Al on Zn's site in wurtzite ZnO (space group P63mc) (charge +1, no free-carrier scattering, 1e20 defects/cm³) was studied in PBEsol (partly with r²SCAN force constants) + T-matrix and Boltzmann transport (remark: the same calculation in r2SCAN missed its lab check on dopants that give free carriers; the defect's scattering is probably a little low; the longest shear waves are probably too slow), where its average rate of phonon scattering by defects at 0.5 THz from bond-stiffness changes alone equals 0.016 ns⁻¹ and its average rate of phonon scattering by defects at 1 THz from bond-stiffness changes alone equals 0.21 ns⁻¹. Within transition-state theory on r²SCAN+rVV10 (no better than guessing on published processes), the initial uptake of bis(cyclopentadienyl)dimethylhafnium after the inhibitor butanal (100 Pa; a layer with a one-molecule gap in each cell wherever it stays) on bare W(110) versus amorphous Si3N4 with 4.3 NH2 and 4.3 NH per nm² (precursor at 10 Pa) (remark: this method missed its lab check on sticking probabilities; first steps on ideal surfaces, not a film's selectivity; one patch of a glass that a learned potential made; the slab has a lower form; this approach missed its lab check on selectivity; uptake on W(110) is rough) is found to have a log10 uptake rate on W(110) minus log10 uptake rate on Si3N4 at 150 °C of 5.4, a log10 uptake rate on W(110) minus log10 uptake rate on Si3N4 at 250 °C of 4.5 and a log10 uptake rate on W(110) minus log10 uptake rate on Si3N4 at 350 °C of 4.0. Substitutional Zn on the Ru site at the (111) intrinsic stacking fault in ruthenium (space group Fm-3m, no. 225) (relative to its site in the bulk) was studied in r²SCAN (VASP) (remark: not checked against measurements; the reference site may not be converged), where its site energy ΔE in a hexagonal (ABA) stacking environment, 1.1 Å from the central plane of the planar defect equals 0.367 eV, its segregation energy in a cubic-stacked layer 3.2 Å from the fault centre equals 0.077 eV, its segregation energy in a cubic-stacked layer 5.4 Å from the fault centre equals -0.084 eV and its segregation energy in a cubic-stacked layer 9.8 Å from the fault centre equals -0.033 eV. Within RPBE, atomic Cl adsorbed on bare ZrN(100) (coverage 0.73 per nm²) (remark: the program warned about an electronic state) is found to have a shortest bond length between an Cl atom of the adsorbate and an Zr atom of the surface of 2.53 Å. Within a collision-limit estimate on ωB97M-V//PBE0-D3(BJ), the gas-phase reaction SiH3(hmds) → SiH3 + hmds (hmds: bis(trimethylsilyl)amido) (remark: not checked against measurements) is found to have a maximum possible log10 k∞ at 200 °C, k∞ in s⁻¹ of -30.4, a maximum possible log10 k∞ at 300 °C, k∞ in s⁻¹ of -21.7 and a maximum possible log10 k∞ at 400 °C, k∞ in s⁻¹ of -15.6. the dissociation of adsorbed CH2C(O)CHCCHCH into adsorbed CH2C(O)CHCCHC and H on Rh(111) was studied in rev-vdW-DF2 (remark: not checked against measurements), where its surface reaction energy ΔE, each adsorbate in its own cell equals 0.03 eV. Within rev-vdW-DF2 on r²SCAN+rVV10 geometries, lone Hf atom on a substrate-free pristine 1H-WS2 single layer (remark: not checked against measurements; a trap on the path costs more to leave; assumes that the spin changes freely) is found to have a barrier to cross the sheet from its landing position of 3.25 eV. Within transition-state theory on optB88-vdW//r²SCAN+rVV10, the reaction [C2H4O]H* + HfCl4 → [C2H4O]HfCl3* + HCl at a full inhibitor layer of ethanol (bound by EtOH → C2H5O* + ½ H2; 4.2 per nm²) on clean Pt(111) (1.67 nm² cell, gas at 10 Pa) (remark: not checked against measurements; from a constrained structure, not a true saddle; the reference layer relaxed to a lower form; with estimated vibrations) is found to have an activation energy for reaction out of the adsorbed state from the Arrhenius equation at 250 °C of 1.14 eV, a log10[k(250 °C)/s⁻¹] for the adsorbed precursor state reacting of 2.1 and a log10 of the reactive uptake coefficient at 250 °C of -1.9. Within PBE0-D3(BJ)//ωB97X-D3(BJ), gaseous SbS (name: antimony monosulfide) (remark: not checked against measurements) is found to have a first vertical ionization energy of 7.82 eV, an adiabatic ionisation potential (AIP) of 7.80 eV, an EA_vert of 1.66 eV, an adiabatic electron affinity EA_ad of 1.81 eV and an anion vertical detachment energy of 1.86 eV. Au on Hf's site in monoclinic HfO2 (space group P21/c) (net spin 0 μB at charge -3 and 1 μB at charge -4) was studied in r²SCAN (remark: it has rearranged away from the named sites; one charge is never the lowest (negative U); such barriers missed their lab check, and real ones can be far lower), where its classical electron trapping barrier from configuration-coordinate potential energy curves, defect charge -3 before capture equals 0.45 eV. Within DD-r²SCAN, a substitutional Ge impurity at the Si site (Ge_Si) in quartz (silica) (space group P3221, no. 154) (net spin 0 μB at charge 0 and 1 μB at charge -1) (remark: the same atoms are lower as another defect) is found to have an acceptor ionization energy (-1/0) of 9.15 eV and a (-1/0) acceptor level below the conduction band of 1.43 eV. Within r²SCAN, an interstitial H atom adjacent to a Si vacancy (H_i–v_Si) in silicon-I (charge 0, Cs symmetry, atom: the defect's H, with 1 Si as neighbours) is found to have an Einstein wavenumber ν̃_E in the stiffest direction with the remaining atoms held fixed of 2126 cm-1, an Einstein-oscillator wavenumber ν̃_E for one atom vibrating along its second-stiffest axis in an otherwise rigid lattice of 584 cm-1 and an Einstein wavenumber along the softest principal axis (all other atoms fixed) of 555 cm-1. Within r²SCAN, zirconia (space group P42/nmc, no. 137) (tetragonal structure, in shear on (010) along [100], other stresses relaxed) is found to have a strain energy at 1.4% shear strain of 1.2 meV/atom, a strain energy at 3.5% shear strain of 7.4 meV/atom and a strain energy at 7% shear strain of 29.2 meV/atom. Within a collision-limit estimate on PBE0-D3(BJ), the gas-phase reaction Fe(CO)4(CNMe) → Fe(CO)4 + CNMe (CNMe: methyl isocyanide) (remark: not checked against measurements; a ground state's spin is unsure) is found to have a maximum possible log10 k∞ at 200 °C, k∞ in s⁻¹ of -0.7, a maximum possible log10 k∞ at 300 °C, k∞ in s⁻¹ of 2.7 and a maximum possible log10 k∞ at 400 °C, k∞ in s⁻¹ of 5.2. Within HSE06 on r²SCAN+rVV10 geometries, 4-layer WSe2 with mixed 3R/2H stacking (AbA BcB CbC AcA) (sites lettered from the bottom, anions in capitals) (remark: not checked against measurements) is found to have a calculated E_gap of 1.7 eV. An O atom (bonded to 2 In, 1 Ga and 1 Zn; 2.59 Å from the defect) at an O vacancy holding one H (charge -1; as H on metal; the missing O was bonded to 3 In and 1 Ga; nearest metals Ga at 1.7 Å, In at 2.4 Å, In at 2.6 Å, In at 2.9 Å and In at 3.4 Å) in a-InGaZnO (In:Ga:Zn = 3:1:1) was studied in r²SCAN (remark: not checked against measurements; a learned potential made the glass; it may ionize in a larger cell; metals trap two of the electrons, and in HSE06 such forms are almost never as stable as charge +1; includes a lasting rearrangement of the glass; without the cell's charged background, about 0.2 eV higher per unit of positive charge; with the core hole its sign may differ), where its O 1s BE shift (initial state only) vs. mean O BE of the defect-free film equals -0.01 eV and its initial-state oxygen 1s core-electron binding energy minus that of the same atom without the defect equals -0.19 eV. perovskite CaHfO3 ((001) film at +3% biaxial strain, space group P21/m) was studied in GGA-PBEsol (remark: not checked against measurements), where its energy of the strained cell relative to the stress-free cell equals 117.7 meV per formula unit and its average in-plane stress (tensile positive) equals 9.6 GPa. An O atom (neighbours In at 2.08 Å (which has 5 O), In at 2.13 Å (4 O), In at 2.23 Å (6 O); 3.17 Å from the defect) at an O vacancy (charge +1; the missing O was bonded to 1 In and 2 Ga; nearest metals Ga at 1.7 Å, In at 2.1 Å, Ga at 2.5 Å, In at 3.1 Å and Ga at 3.6 Å) in amorphous In-Ga oxide (In:Ga = 1:2) was studied in LAK on r²SCAN geometries (remark: a learned potential made the glass; this form is never the stable one in HSE06), where its s-like net spin within the atom's PAW radius equals 0.003 electrons and its p-electron spin moment of the atom within its PAW sphere equals 0.048 electrons. Within ωB97M-V//ωB97X-D3(BJ), gaseous Si(OMe)2(OAc) (name: (acetato)dimethoxosilicon) (remark: not checked against measurements) is found to have an AEA (anion rearranges) of 1.64 eV. P on a lattice site (P_Ge) in diamond-cubic germanium (at the measured lattice, charge +1) was studied in r²SCAN, where its ⟨q_Bader⟩ over 4 Ge atoms at 2.4 Å from the defect centre equals 0.16 e and its ⟨q_Bader⟩ over 11 Ge atoms at 4.0 Å from the defect centre equals 0.00 e. the wet-etch step in which aqueous F⁻ breaks the Ge-N bond of Ge(OH)3-NH2 (a surface cluster model of surface-oxidized germanium nitride) (3 further explicit waters, etchant at 1 mol/L, associative path) was studied in DLPNO-CCSD(T)/CBS//B3LYP-D4 plus ωB97M-V/SMD solvation (remark: this method missed its lab check), where its Gibbs energy of the third reaction intermediate (adduct) minus the summed Gibbs energies of the individual reactants at 25 °C equals 31.3 kJ mol⁻¹, its ΔG‡ of TS4 (Ge–N bond scission) measured from the separated reactants at 25 °C equals 39.5 kJ mol⁻¹ and its ΔGPC relative to isolated reactants (T = 25 °C) equals 3.2 kJ mol⁻¹. Within r²SCAN, an O atom (of a hydroxyl; neighbours Zn at 2.11 Å (which has 4 O), In at 2.22 Å (4 O), In at 2.26 Å (7 O); H at 0.967 Å; 0.97 Å from the defect) at interstitial H (charge -1; as a hydroxyl; nearest metals Ga at 2.4 Å, In at 2.5 Å, In at 2.6 Å, Zn at 2.7 Å and In at 3.0 Å) in a-InGaZnO (In:Ga:Zn = 2:1:1) (remark: such values missed their lab check; a learned potential made the glass; it may ionize in a larger cell; metals trap two of the electrons, and in HSE06 such forms are almost never as stable as charge +1) is found to have a ¹⁷O quadrupolar coupling constant C_Q of -5.60 MHz and an EFG tensor asymmetry of 0.62. Ag substituting for one Si atom at a depth of 0.4 Å in Si-terminated TaSi2(10-12) was studied in rev-vdW-DF2, where its Ag height above the topmost atoms of the clean surface equals 0.07 Å, its off-centre displacement of the silver atom equals 0.46 Å, its shortest d(Ag–Si) equals 2.84 Å, its shortest d(Ag–Ta) equals 2.86 Å, its Bader effective charge of Ag equals -0.30 e and its maximum host-atom displacement equals 0.08 Å. a bilayer of H-MoSTe (S-Mo-Te from the bottom) on MoSe2 in AbA CbC stacking (sites lettered from the bottom, anions in capitals, strained to a common lattice) was studied in HSE06 on r²SCAN+rVV10 geometries (remark: not checked against measurements), where its valence band edge Ev at the zone centre relative to the vacuum above the top surface equals -4.018 eV, its fraction of the VBM probability density in layer 1 from the bottom equals 58 %, its fraction of the VBM probability density in layer 2 from the bottom equals 42 %, its conduction band edge at a fraction 0.56 of the path from Γ to K with respect to the vacuum level above the slab equals -3.134 eV, its fraction of the CBM probability density in layer 1 from the bottom equals 2 % and its fraction of the CBM probability density in layer 2 from the bottom equals 98 %. Within HSE06 ΔSCF on r²SCAN+rVV10 geometries, an O atom (in C4H9O; bonded to C, and to Si of the surface) of reacted butanal (turned into C4H9O (with H from the slab, on Si)) on Si0.5Ge0.5(100)-(2×1), with one H on each dimer atom (coverage 0.82 per nm²) (remark: one random arrangement of the alloy; other products may be lower) is found to have an EB(O 1s) (adsorbate-free surface E_vac = 0, calibrated to one experimental line) of 536.13 eV. Within r²SCAN with HSE06 band edges, a substitutional Ni impurity at the Al site (Ni_Al) in ScAl7N8 (space group Cm, no. 8) (an ordered alloy, on the 2a site with 4 N neighbours at a mean 1.91 Å) (remark: such peaks were too low in GaN; this method missed its lab check on levels) is found to have an emission peak energy for radiative electron capture in charge state 0 of 2.24 eV. the gas-phase dissociative ionization e⁻ + ZrMe2 → ZrMe⁺ + CH3 + 2 e⁻ was studied in PBE0-D3(BJ)//ωB97X-D3(BJ) (remark: not checked against measurements; a ground state's spin is unsure), where its thermochemical threshold at 0 K equals 9.16 eV. Within CCSD(T)//ωB97X-D3(BJ), the gas-phase dissociation c-C5H10 → C5H9 (SMILES [CH]1CCCC1) + H (parent molecule: cyclopentane) (remark: not checked against measurements) is found to have a BDE at 0 K of 4.09 eV. The reaction O-H* + HfCp(OMe)3 → O-Hf(OMe)3* + CpH (HfCp(OMe)3 = (cyclopentadienyl)trimethoxohafnium) on amorphous Ta2O5 with 4.7 OH/nm² (1.27 nm² cell) was studied in optB88-vdW//r²SCAN+rVV10 (remark: r2SCAN+rVV10 missed its lab check on barriers; includes a rearrangement of the surface; one patch of a glass that a learned potential made; the slab has a lower form), where its Ea from the adsorbed state equals 0.74 eV. the gas-phase dissociative electron attachment e⁻ + Nb(NtBu)H2 → Nb(NtBu)H + H⁻ was studied in PBE0-D3(BJ)//ωB97X-D3(BJ) (remark: not checked against measurements), where its thermochemical threshold at 0 K equals 2.25 eV. Within harmonic transition-state theory on r²SCAN+rVV10//rev-vdW-DF2, the dissociation of adsorbed CH2CH(CH2)O into adsorbed CH2CH(CH)O and H on Mo(321) (remark: the same calculation in rev-vdW-DF2 missed its lab check on barriers) is found to have a log10 of the forward rate coefficient in s⁻¹ at 200 °C of 3.8, a log10 of the forward rate coefficient in s⁻¹ at 300 °C of 5.4, a log10 of the forward rate coefficient in s⁻¹ at 400 °C of 6.5 and a 300 °C reverse rate constant per site at unit coverages, log10(k/s⁻¹) of 2.6. Within ωB97M-V//r²SCAN+rVV10, the ligand transfer F* + Hacac → acac* + HF, which hands acac to a top Hf atom (originally bonded to 6 F) on (100) HfF4 surface (1.52 nm² cell) (remark: r2SCAN+rVV10 missed its lab check on barriers) is found to have an intrinsic activation energy (relative to the adsorbed reactant) of 0.68 eV, a TS energy relative to separated reactants of -1.49 eV, a reverse barrier from the adsorbed products of 0.27 eV and a highest overall barrier between any state and a later state, with the desorption step counted of 0.90 eV.